{"compound": "monoclinic HfO2", "system": "Hf vacancy, charge state -4", "method": "r²SCAN", "remark": "a lower structure may have been missed; this charge state may not be the stable one", "distance from the vacant site to O (the 7th nearest O) [Å]": 2.47}